r2SCAN+D3(BJ) predicts that CuH$_{2}$N (space group P$\bar{4}$2$_{1}$m, no. 113) (remark: without LO-TO splitting) has a maximum zone-center phonon frequency (no LO-TO splitting) of 3386 cm-1.
PET-OMat-S (machine-learned potential) predicts that Cd$_{5}$Sn$_{3}$Se$_{8}$ (space group R$\bar{3}$m, no. 166) (remark: without LO-TO splitting) has a maximum zone-center phonon frequency (no LO-TO splitting) of 141 cm-1.
GAM predicts that Ca$_{3}$SbBrCl$_{2}$ (space group P4/mmm, no. 123) (remark: without LO-TO splitting) has a maximum zone-center phonon frequency (no LO-TO splitting) of 230 cm-1.
In experiments on Sn (β-Sn, I41/amd), the highest zone-centre phonon is 126.6 cm⁻¹ (Γ5 mode, zero-pressure value of fit to pressure data, Raman spectroscopy). r2SCAN predicts that white tin (Sn) (uniaxially strained by -2.4% along [100]) (remark: without LO-TO splitting) has a maximum zone-center phonon frequency (no LO-TO splitting) of 126 cm-1.
PBEsol predicts that TiNiCo$_{4}$ (space group F$\bar{4}$3m, no. 216) (remark: without LO-TO splitting) has a maximum zone-center phonon frequency (no LO-TO splitting) of 420 cm-1.
PBEsol predicts that WMoCo$_{2}$ (space group Cmmm, no. 65) (remark: without LO-TO splitting) has a maximum zone-center phonon frequency (no LO-TO splitting) of 262 cm-1.
PBEsol gives ScInS2 (space group P63/mmc) (-4.5% biaxial strain in the (0001) plane) (remark: without LO-TO splitting) a maximum zone-center phonon frequency (no LO-TO splitting) of 397 cm-1.
HSE06 predicts that WAl3 (space group Pm-3m) (remark: without LO-TO splitting) has a maximum zone-center phonon frequency (no LO-TO splitting) of 353 cm-1.
PET-OMat-S (machine-learned potential) gives Bi2O2S (space group P-3m1) (remark: without LO-TO splitting) a maximum zone-center phonon frequency (no LO-TO splitting) of 377 cm-1.
r2SCAN predicts that V$_{2}$Sn (space group I4/mmm, no. 139) (-1% (100) biaxial strain) (remark: without LO-TO splitting) has a maximum zone-center phonon frequency (no LO-TO splitting) of 268 cm-1.
HSE06 predicts that La$_{2}$PtCu (space group Amm2, no. 38) (remark: without LO-TO splitting) has a maximum zone-center phonon frequency (no LO-TO splitting) of 133 cm-1.
r2SCAN predicts that MgZn$_{5}$O$_{6}$ (space group P$\bar{3}$m1, no. 164) (at 6 GPa) (remark: without LO-TO splitting) has a maximum zone-center phonon frequency (no LO-TO splitting) of 640 cm-1.
r2SCAN gives LiZn$_{2}$GaO$_{4}$ (space group I$\bar{4}$2m, no. 121) (remark: without LO-TO splitting) a maximum zone-center phonon frequency (no LO-TO splitting) of 651 cm-1.
PBEsol gives CdZn3O4 (space group R3m) (remark: without LO-TO splitting) a maximum zone-center phonon frequency (no LO-TO splitting) of 566 cm-1.
MACE-MPA-0 (machine-learned potential) gives WTaC2 (space group Pmm2) (remark: without LO-TO splitting) a maximum zone-center phonon frequency (no LO-TO splitting) of 595 cm-1.
r2SCAN gives Sc$_{2}$AgAl (space group P4/mmm, no. 123) (remark: without LO-TO splitting) a maximum zone-center phonon frequency (no LO-TO splitting) of 281 cm-1.
rVV10 predicts that Na$_{3}$Sr$_{3}$AsSb$_{2}$ (space group P$\bar{6}$2m, no. 189) (in the Na$_{3}$Ba$_{3}$AsSb$_{2}$ lattice) (remark: without LO-TO splitting) has a maximum zone-center phonon frequency (no LO-TO splitting) of 170 cm-1.
r2SCAN predicts that InAl$_{3}$AsSb$_{3}$ (space group R3m, no. 160) (remark: without LO-TO splitting) has a maximum zone-center phonon frequency (no LO-TO splitting) of 353 cm-1.
PET-MAD-S 1.6+D3(BJ) (machine-learned potential) gives Mg$_{2}$Cd$_{2}$HgSeTe$_{4}$ (space group Cm, no. 8) (-3% (010) biaxial strain) (remark: without LO-TO splitting) a maximum zone-center phonon frequency (no LO-TO splitting) of 301 cm-1.
HSE06 gives RbLiNa$_{2}$SeS (space group Imm2, no. 44) (remark: without LO-TO splitting) a maximum zone-center phonon frequency (no LO-TO splitting) of 372 cm-1.
PBEsol gives RbKAg$_{2}$Te$_{2}$ (space group P$\bar{3}$m1, no. 164) (remark: without LO-TO splitting) a maximum zone-center phonon frequency (no LO-TO splitting) of 145 cm-1.
r2SCAN predicts that ZrTi2AgN (space group P4/mmm) (+2% uniaxial strain along [110]) (remark: without LO-TO splitting) has a maximum zone-center phonon frequency (no LO-TO splitting) of 594 cm-1.
r2SCAN predicts that ZnRhF6 (space group R-3) (+2.4% biaxial strain in the (0001) plane, other dimensions held) (remark: without LO-TO splitting) has a maximum zone-center phonon frequency (no LO-TO splitting) of 609 cm-1.
PBEsol predicts that LaAu2Sn2 (space group I4/mmm) (on the lattice of LaAu2Ge2) (remark: without LO-TO splitting) has a maximum zone-center phonon frequency (no LO-TO splitting) of 284 cm-1.